Relaxed structures from a DFT study of the etch step CH2F2(g) → CH2F (on 1 La and 1 O) + F (on 3 La), with the surface's La-O formed (CH2F2 breaking its C-F bond) on bare hexagonal La2O3(0001)

They can include metastable forms, forms that only their symmetry keeps from distorting, and reference structures, such as a clean host or a free molecule. Many lattices were held, and may come from another functional. Learned potentials proposed many of the starting structures, and made any amorphous part.

A slab (1 C, 2 F, 2 H, 36 La and 54 O atoms), relaxed in r2SCAN+rVV10 with the first 45 atoms held:
95
Lattice="11.7859 0 0 -5.893 10.2069 0 0 0 27.5" pbc="T T F"
O 1.963 1.134 6
O 5.891 1.134 6
O 9.82 1.134 6
O -0.001 4.536 6
O 3.927 4.536 6
O 7.856 4.536 6
O -1.966 7.938 6
O 1.963 7.938 6
O 5.891 7.938 6
La -0.001 2.267 6.603
La 3.928 2.267 6.603
La 7.856 2.267 6.603
La -1.965 5.67 6.603
La 1.963 5.67 6.603
La 5.892 5.67 6.603
La -3.93 9.072 6.603
La -0.001 9.072 6.603
La 3.928 9.072 6.603
O 3.926 0 8.106
O 7.855 0 8.106
O 11.784 0 8.106
O 1.962 3.402 8.106
O 5.891 3.402 8.106
O 9.819 3.402 8.106
O -0.002 6.805 8.106
O 3.926 6.805 8.106
O 7.855 6.805 8.106
La 1.96 1.131 9.585
La 5.888 1.131 9.585
La 9.817 1.131 9.585
La -0.005 4.533 9.585
La 3.924 4.533 9.585
La 7.853 4.533 9.585
La -1.969 7.936 9.585
La 1.96 7.936 9.585
La 5.888 7.936 9.585
O -0.004 2.265 10.241
O 3.924 2.265 10.241
O 7.853 2.265 10.241
O -1.968 5.668 10.241
O 1.96 5.668 10.241
O 5.889 5.668 10.241
O -3.933 9.07 10.241
O -0.004 9.07 10.241
O 3.924 9.07 10.241
O 1.96 1.134 12.024
O 5.885 1.132 12.032
O 9.818 1.132 12.039
O -0.001 4.532 12.024
O 3.92 4.532 12.039
O 7.853 4.538 12.013
O -1.969 7.936 12.021
O 1.958 7.932 12.035
O 5.895 7.934 12.016
La 0.002 2.268 12.689
La 3.919 2.261 12.688
La 7.849 2.278 12.673
La -1.967 5.667 12.683
La 1.954 5.663 12.687
La 5.892 5.669 12.678
La -3.931 9.073 12.684
La -0.012 9.067 12.679
La 3.934 9.061 12.672
O 1.939 3.387 14.162
O 5.914 3.414 14.153
O 9.794 3.422 14.155
O -3.922 6.799 14.169
O -0.025 6.8 14.163
O 3.953 6.816 14.153
O -1.973 10.191 14.157
O 1.957 10.203 14.173
O 5.896 10.179 14.154
La 9.79 1.116 15.611
La 3.942 4.543 15.645
La 1.962 7.946 15.648
La 1.961 1.134 15.698
La 5.896 1.127 15.654
La 0 4.538 15.694
La 7.861 4.532 15.668
La -1.969 7.932 15.669
La 5.89 7.94 15.663
O -0.052 2.242 16.238
O 3.943 2.273 16.222
O 1.979 5.684 16.214
O 7.853 2.262 16.278
O -1.962 5.666 16.295
O 5.893 5.669 16.273
O -3.932 9.073 16.283
O -0.004 9.07 16.269
O 3.924 9.072 16.274
F 1.805 1.97 18.5
F 0.797 3.941 18.478
H -0.18 2.2 18.609
C 0.729 2.668 18.984
H 0.829 2.73 20.069

A slab (1 C, 2 F, 2 H, 36 La and 54 O atoms), relaxed in r2SCAN+rVV10 with the first 45 atoms held:
95
Lattice="11.7859 0 0 -5.893 10.2069 0 0 0 27.5" pbc="T T F"
O 1.963 1.134 6
O 5.891 1.134 6
O 9.82 1.134 6
O -0.001 4.536 6
O 3.927 4.536 6
O 7.856 4.536 6
O -1.966 7.938 6
O 1.963 7.938 6
O 5.891 7.938 6
La -0.001 2.267 6.603
La 3.928 2.267 6.603
La 7.856 2.267 6.603
La -1.965 5.67 6.603
La 1.963 5.67 6.603
La 5.892 5.67 6.603
La -3.93 9.072 6.603
La -0.001 9.072 6.603
La 3.928 9.072 6.603
O 3.926 0 8.106
O 7.855 0 8.106
O 11.784 0 8.106
O 1.962 3.402 8.106
O 5.891 3.402 8.106
O 9.819 3.402 8.106
O -0.002 6.805 8.106
O 3.926 6.805 8.106
O 7.855 6.805 8.106
La 1.96 1.131 9.585
La 5.888 1.131 9.585
La 9.817 1.131 9.585
La -0.005 4.533 9.585
La 3.924 4.533 9.585
La 7.853 4.533 9.585
La -1.969 7.936 9.585
La 1.96 7.936 9.585
La 5.888 7.936 9.585
O -0.004 2.265 10.241
O 3.924 2.265 10.241
O 7.853 2.265 10.241
O -1.968 5.668 10.241
O 1.96 5.668 10.241
O 5.889 5.668 10.241
O -3.933 9.07 10.241
O -0.004 9.07 10.241
O 3.924 9.07 10.241
O 9.81 1.088 12.04
O -0.033 4.569 11.982
O 7.907 4.575 11.988
O -1.987 7.893 11.988
O 1.974 7.944 12.038
O 5.867 7.966 12.049
O 5.874 1.135 12.093
O 1.997 1.152 12.064
O 3.906 4.487 12.097
La -0.01 2.299 12.69
La 7.863 2.323 12.651
La -1.944 5.67 12.705
La 1.928 5.657 12.702
La 5.897 5.654 12.715
La -0.05 9.03 12.667
La 3.915 9.044 12.653
La -3.911 9.072 12.687
La 3.936 2.248 12.752
O 6.229 3.548 14.101
O 0.029 6.846 14.127
O -2.009 9.92 14.108
O 7.826 0.038 14.217
O 9.883 3.269 14.221
O 1.597 3.499 14.234
O 3.929 6.719 14.196
O 7.742 6.872 14.222
O 0.076 0.248 14.309
O 4.024 2.242 15.399
La 9.712 1.075 15.547
La 5.999 1.081 15.568
La 1.929 7.976 15.63
La 1.955 1.156 15.706
La 7.811 4.512 15.72
La 5.914 7.892 15.729
La -1.998 7.98 15.69
La 0.056 4.569 15.838
La 3.807 4.579 15.782
O -1.968 5.684 16.136
O 3.933 9.054 16.184
O 7.846 2.234 16.349
O 1.912 5.825 16.297
O -0.018 9.101 16.308
O 5.834 5.648 16.391
O -3.945 9.126 16.378
O -0.241 2.046 16.863
F 2.175 3.178 17.092
C -0.283 2.345 18.174
F -0.543 3.771 18.308
H 10.664 1.88 18.712
H 0.672 2.209 18.694

A slab (1 C, 2 F, 2 H, 36 La and 54 O atoms), relaxed in r2SCAN+rVV10 with the first 45 atoms held:
95
Lattice="11.7859 0 0 -5.893 10.2069 0 0 0 27.5" pbc="T T F"
O 1.963 1.134 6
O 5.891 1.134 6
O 9.82 1.134 6
O -0.001 4.536 6
O 3.927 4.536 6
O 7.856 4.536 6
O -1.966 7.938 6
O 1.963 7.938 6
O 5.891 7.938 6
La -0.001 2.267 6.603
La 3.928 2.267 6.603
La 7.856 2.267 6.603
La -1.965 5.67 6.603
La 1.963 5.67 6.603
La 5.892 5.67 6.603
La -3.93 9.072 6.603
La -0.001 9.072 6.603
La 3.928 9.072 6.603
O 3.926 0 8.106
O 7.855 0 8.106
O 11.784 0 8.106
O 1.962 3.402 8.106
O 5.891 3.402 8.106
O 9.819 3.402 8.106
O -0.002 6.805 8.106
O 3.926 6.805 8.106
O 7.855 6.805 8.106
La 1.96 1.131 9.585
La 5.888 1.131 9.585
La 9.817 1.131 9.585
La -0.005 4.533 9.585
La 3.924 4.533 9.585
La 7.853 4.533 9.585
La -1.969 7.936 9.585
La 1.96 7.936 9.585
La 5.888 7.936 9.585
O -0.004 2.265 10.241
O 3.924 2.265 10.241
O 7.853 2.265 10.241
O -1.968 5.668 10.241
O 1.96 5.668 10.241
O 5.889 5.668 10.241
O -3.933 9.07 10.241
O -0.004 9.07 10.241
O 3.924 9.07 10.241
O 1.961 1.116 12.036
O 5.901 1.138 12.007
O 9.805 1.139 12.019
O 0.004 4.536 12.029
O 3.913 4.54 12.04
O 7.849 4.518 12.008
O -1.98 7.942 12.048
O 1.961 7.927 12.026
O 5.902 7.94 12.039
La -0.005 2.259 12.679
La 3.931 2.256 12.685
La 7.847 2.268 12.673
La -1.979 5.659 12.678
La 1.954 5.672 12.681
La 5.898 5.663 12.684
La -3.936 9.072 12.711
La -0.002 9.082 12.679
La 3.928 9.075 12.677
O 11.712 0.04 14.141
O 4.021 0.051 14.137
O 7.851 6.692 14.136
O -1.957 3.411 14.162
O 1.947 3.366 14.196
O 5.864 3.401 14.162
O -0.019 6.809 14.177
O 3.939 6.84 14.194
O 1.967 10.181 14.166
La 9.802 1.142 15.617
La -1.923 7.912 15.63
La 5.87 1.127 15.673
La 1.944 1.158 15.702
La -0.008 4.527 15.673
La 3.923 4.524 15.671
La 7.852 4.546 15.671
La 1.974 7.947 15.678
La 5.86 7.916 15.68
O -3.91 9.055 16.038
O 7.844 2.268 16.245
O -0.032 2.261 16.31
O 3.913 2.267 16.31
O -1.961 5.667 16.292
O 1.961 5.669 16.26
O 5.878 5.66 16.289
O 0.004 9.063 16.293
O 3.929 9.098 16.33
H 5.138 10.189 18.317
F 6.176 8.491 18.491
F 1.216 0.293 18.574
C 5.983 9.793 18.884
H 5.856 9.804 19.968

A slab (1 C, 2 F, 2 H, 36 La and 54 O atoms), relaxed in r2SCAN+rVV10 with the first 45 atoms held:
95
Lattice="11.7859 0 0 -5.893 10.2069 0 0 0 27.5" pbc="T T F"
O 1.963 1.134 6
O 5.891 1.134 6
O 9.82 1.134 6
O -0.001 4.536 6
O 3.927 4.536 6
O 7.856 4.536 6
O -1.966 7.938 6
O 1.963 7.938 6
O 5.891 7.938 6
La -0.001 2.267 6.603
La 3.928 2.267 6.603
La 7.856 2.267 6.603
La -1.965 5.67 6.603
La 1.963 5.67 6.603
La 5.892 5.67 6.603
La -3.93 9.072 6.603
La -0.001 9.072 6.603
La 3.928 9.072 6.603
O 3.926 0 8.106
O 7.855 0 8.106
O 11.784 0 8.106
O 1.962 3.402 8.106
O 5.891 3.402 8.106
O 9.819 3.402 8.106
O -0.002 6.805 8.106
O 3.926 6.805 8.106
O 7.855 6.805 8.106
La 1.96 1.131 9.585
La 5.888 1.131 9.585
La 9.817 1.131 9.585
La -0.005 4.533 9.585
La 3.924 4.533 9.585
La 7.853 4.533 9.585
La -1.969 7.936 9.585
La 1.96 7.936 9.585
La 5.888 7.936 9.585
O -0.004 2.265 10.241
O 3.924 2.265 10.241
O 7.853 2.265 10.241
O -1.968 5.668 10.241
O 1.96 5.668 10.241
O 5.889 5.668 10.241
O -3.933 9.07 10.241
O -0.004 9.07 10.241
O 3.924 9.07 10.241
O 1.962 1.135 12.029
O 5.885 1.13 12.037
O 9.818 1.132 12.032
O -0.005 4.533 12.023
O 3.923 4.532 12.034
O 7.856 4.536 12.018
O -1.968 7.935 12.022
O 1.958 7.936 12.023
O 5.888 7.933 12.026
La -0.001 2.268 12.685
La 3.922 2.267 12.69
La 7.851 2.273 12.679
La -1.967 5.668 12.682
La 1.954 5.668 12.684
La 5.893 5.663 12.678
La -3.932 9.071 12.681
La -0.007 9.063 12.682
La 3.923 9.068 12.675
O 5.914 3.414 14.142
O 1.943 3.41 14.16
O 9.813 3.407 14.156
O -3.928 6.806 14.159
O -0.004 6.8 14.157
O 3.917 6.814 14.17
O -1.982 10.177 14.168
O 1.966 10.193 14.172
O 5.89 10.188 14.164
La 9.811 1.127 15.645
La 5.884 7.936 15.643
La 1.967 1.132 15.694
La 5.898 1.125 15.656
La -0.005 4.531 15.67
La 3.924 4.546 15.657
La 7.854 4.534 15.663
La -1.974 7.938 15.664
La 1.965 7.94 15.677
O 3.945 2.278 16.209
O -0.021 2.256 16.258
O 7.853 2.264 16.26
O -1.968 5.669 16.265
O 1.959 5.67 16.268
O 5.888 5.671 16.259
O -3.947 9.053 16.306
O -0.006 9.069 16.269
O 3.934 9.076 16.298
F 1.996 1.059 18.439
H 0.176 0.206 18.495
C 1.127 0.161 19.035
H -4.291 9.386 19.018
F 0.941 0.572 20.31

A slab (1 C, 2 F, 2 H, 36 La and 54 O atoms), relaxed in r2SCAN+rVV10 with the first 45 atoms held:
95
Lattice="11.7859 0 0 -5.893 10.2069 0 0 0 27.5" pbc="T T F"
O 1.963 1.134 6
O 5.891 1.134 6
O 9.82 1.134 6
O -0.001 4.536 6
O 3.927 4.536 6
O 7.856 4.536 6
O -1.966 7.938 6
O 1.963 7.938 6
O 5.891 7.938 6
La -0.001 2.267 6.603
La 3.928 2.267 6.603
La 7.856 2.267 6.603
La -1.965 5.67 6.603
La 1.963 5.67 6.603
La 5.892 5.67 6.603
La -3.93 9.072 6.603
La -0.001 9.072 6.603
La 3.928 9.072 6.603
O 3.926 0 8.106
O 7.855 0 8.106
O 11.784 0 8.106
O 1.962 3.402 8.106
O 5.891 3.402 8.106
O 9.819 3.402 8.106
O -0.002 6.805 8.106
O 3.926 6.805 8.106
O 7.855 6.805 8.106
La 1.96 1.131 9.585
La 5.888 1.131 9.585
La 9.817 1.131 9.585
La -0.005 4.533 9.585
La 3.924 4.533 9.585
La 7.853 4.533 9.585
La -1.969 7.936 9.585
La 1.96 7.936 9.585
La 5.888 7.936 9.585
O -0.004 2.265 10.241
O 3.924 2.265 10.241
O 7.853 2.265 10.241
O -1.968 5.668 10.241
O 1.96 5.668 10.241
O 5.889 5.668 10.241
O -3.933 9.07 10.241
O -0.004 9.07 10.241
O 3.924 9.07 10.241
O 1.973 1.141 12.035
O 5.881 1.136 12.043
O 9.818 1.124 12.028
O -0.012 4.538 12.019
O 3.922 4.517 12.036
O 7.863 4.544 12.009
O -1.972 7.922 12.01
O 1.967 7.938 12.028
O 5.878 7.942 12.042
La -0.003 2.267 12.676
La 3.928 2.263 12.707
La 7.853 2.28 12.678
La -1.971 5.669 12.674
La 1.958 5.665 12.676
La 5.891 5.658 12.687
La -3.923 9.073 12.687
La -0.017 9.062 12.678
La 3.919 9.073 12.681
O 5.975 3.45 14.128
O -1.969 10.103 14.128
O 0.018 0.038 14.186
O 7.839 0.005 14.17
O 1.897 3.434 14.172
O 9.825 3.391 14.161
O 0.008 6.798 14.161
O 3.898 6.761 14.186
O 7.834 6.813 14.176
La 5.936 1.103 15.632
La -0.023 4.543 15.625
La 1.928 1.146 15.695
La 9.822 1.138 15.666
La 7.834 4.533 15.674
La 3.898 4.554 15.691
La 1.956 7.926 15.668
La 5.895 7.933 15.671
La -1.979 7.953 15.674
O 3.966 2.242 16.054
O 3.928 9.067 16.247
O -0.029 2.282 16.324
O 7.861 2.265 16.283
O -1.976 5.672 16.255
O 1.935 5.675 16.325
O 5.87 5.669 16.293
O -3.944 9.087 16.296
O 0 9.062 16.282
F 2.344 3.132 18.174
H 1.305 4.771 18.653
H 0.43 3.151 18.759
C 1.349 3.715 18.936
F 1.714 3.607 20.237
